{"formula": "m-ZrO2 (-111) slab in vacuum (P21/c, 6 cation layers)", "case": "2 × H2O on each surface, 2 Y replacing Zr with 1 O vacancy per 44 Å², dopants in cation layer 1", "xc": "r2SCAN+rVV10", "remark": "not checked against measurements; sensitive to the arrangement of H; the k-mesh can miss a band edge", "ionisation energy at the face closer to the dopants [eV]": 5.19, "VBM depth below the far-side vacuum level [eV]": 6.64, "electron affinity (E_vac − EC), near-dopant face [eV]": 0.97, "electron affinity (EA) at the face farther from the dopants [eV]": 2.42, "theoretical electronic band gap (counting any surface states) [eV]": 4.2}
{"formula": "free-standing α-Al2O3(11-20) slab (corundum, R-3c) with 6 cation layers", "case": "nitrogen incorporated at both surfaces, 1 × (2 N replacing 3 O) per side in each 36 Å² surface cell, axes of the 4.8 × 4.8 × 13.0 Å cell", "xc": "one-shot HSE06 on r2SCAN+rVV10 orbitals and geometries", "remark": "this method missed its lab check; the k-mesh can miss a band edge", "ionization energy from the bulk VBM averaged over both surfaces [eV]": 8.45}
{"formula": "isolated slab of 6 cation layers cleaved from bulk rutile TiO2 (P42/mnm) along the (110) plane", "case": "unpassivated slab, 2×1 in-plane supercell, 1 Ge in place of Ti per 38 Å², dopants in the second cation plane", "xc": "r2SCAN+rVV10", "remark": "not checked against measurements; the k-mesh can miss a band edge", "ionisation energy at the face closer to the dopants [eV]": 7.59, "VBM depth below the far-side vacuum level [eV]": 7.62, "electron affinity (E_vac − EC), near-dopant face [eV]": 5.40, "electron affinity (EA) at the face farther from the dopants [eV]": 5.42, "theoretical electronic band gap (counting any surface states) [eV]": 2.2}
{"formula": "a free-standing (-111) film of 6 cation layers cut from monoclinic (P21/c) HfO2", "case": "2×1 cell, bare, doped with 2 La for Hf and 1 O vacancy per 87 Å² cell, dopants in the outermost cation layer", "xc": "r2SCAN+rVV10", "remark": "not checked against measurements; the k-mesh can miss a band edge", "ionisation energy at the face closer to the dopants [eV]": 6.00, "VBM depth below the far-side vacuum level [eV]": 6.85, "electron affinity (E_vac − EC), near-dopant face [eV]": 1.92, "electron affinity (EA) at the face farther from the dopants [eV]": 2.77, "theoretical electronic band gap (counting any surface states) [eV]": 4.1}